DFT results

In the lab, AlSb (F-43m) shows a refractive index of 3.2 (298 K). In the lab, AlSb (zincblende, F-43m) shows a refractive index of 3.4 (at 785 nm). According to r²SCAN and r²SCAN+rVV10, wurtzite AlSb has an ordinary index of refraction n$_o$ (E ⊥ c) of 3.139 and a refractive index for light polarized along the c axis of 3.208.